Formula, Case, Theory, Remark, Result
gaseous In(CH2tBu)Cl2, name: dichloro(neopentyl)indium, ωB97M-V//ωB97X-D3(BJ), -, energy change of the anion on relaxation from the neutral geometry -1.47 eV
Nb_W in free-standing monolayer WSi2N4, -, r2SCAN+rVV10, -, lowest-energy charge state for a mid-gap Fermi level -1 e
H interstitial within a freestanding 2H-WSe2 monolayer, -, dielectric-dependent range-separated hybrid r2SCAN, such values missed their lab check, ε(1+/0) − Ev 1.55 eV; Ec − ε(1+/0) 1.03 eV; absolute (+1/0) transition level (vacuum level = 0) -4.22 eV; ε(0/1−) − Ev 2.43 eV; Ec − ε(0/1−) 0.15 eV; absolute (0/-1) transition level (vacuum level = 0) -3.34 eV
gaseous Nb(O)H2, name: dihydridooxoniobium, CCSD(T)//ωB97X-D3(BJ), not checked against measurements, vertical ionization energy 8.28 eV; vertical EA 0.91 eV; AEA 1.49 eV; anion VDE 1.91 eV
SiI3CH3/TaSi2(10-12) (Si-terminated), -, RPBE//rev-vdW-DF2, the same calculation in rev-vdW-DF2 missed its lab check, "adsorbate binding energy (negative = attractive) 0.47 eV; E_f (vs. CH4(g), SiH4(g), HI(g), H2(g)) -1.12 eV"
α-cristobalite SiO2(101) with 4.9 × 10¹⁴ F atoms per cm², "etch step (*O)SiF3 + *Si-F → *O-*Si + SiF4(g) (SiF4 leaving, with a neighbour's F; once the site has reacted with 2 HF), surface unit cell of 1.63 nm²", rev-vdW-DF2//r2SCAN+rVV10, r2SCAN+rVV10 missed its lab check on desorption, E_rxn to the isolated products 2.77 eV; E_des(product) 0.23 eV
gaseous FeI(CO)⁻, anion of: carbonyliodoiron, ωB97M-V//ωB97X-D3(BJ), spin-contaminated, lowest-energy spin multiplicity 3
the gas-phase reaction Zn(SiMe3)2 → Zn(SiMe3) + SiMe3, -, a collision-limit estimate on ωB97M-V//PBE0-D3(BJ), not checked against measurements, upper-limit estimate of log10(k∞ / s⁻¹) at T = 200 °C -10.3; upper-limit estimate of log10(k∞ / s⁻¹) at T = 300 °C -5.2; upper-limit estimate of log10(k∞ / s⁻¹) at T = 400 °C -1.6
pair of neutral Ca and Rh atoms in vacuum, "lowest state found, φ defined by V(r) = (Z_1Z_2e²/4πε_0r)φ(r)", scalar-relativistic r2SCAN, not checked against measurements, screening function of the repulsive pair potential at 2 Å -0.000352
adlayer of WCp on W(110), 1.14 nm² surface supercell, RPBE//rev-vdW-DF2, not checked against measurements, "mean reaction energy per adsorbate for forming the adlayer from W(s), CH4(g) and H2(g), at 0.9 nm⁻² 5.95 eV; mean reaction energy per adsorbate for forming the adlayer from W(s), CH4(g) and H2(g), at 3.5 nm⁻² 5.91 eV; mean reaction energy per adsorbate for forming the adlayer from W(s), CH4(g) and H2(g), at 5.3 nm⁻² 7.23 eV"
gaseous LaMe3, name: trimethyllanthanum, binary-encounter-Bethe (BEB) theory on Hartree-Fock orbitals with an ωB97M-V threshold, not checked against measurements; Hartree-Fock's electronic state may differ from DFT's, electron collisional ionisation rate coefficient in a Maxwellian plasma with kT_e = 2 eV 1.3e-15 m³/s; electron collisional ionisation rate coefficient in a Maxwellian plasma with kT_e = 3 eV 7.5e-15 m³/s; electron collisional ionisation rate coefficient in a Maxwellian plasma with kT_e = 5 eV 3.6e-14 m³/s; electron collisional ionisation rate coefficient in a Maxwellian plasma with kT_e = 10 eV 1.5e-13 m³/s
wurtzite Al0.83Sc0.17N with Y on 8.33% of the cation sites, "stress-free, one quasi-random Al36Sc8Y4N48 cell", DFT-LDA, not checked against measurements, a-axis lattice constant 3.227 Å; unit-cell parameter c 4.977 Å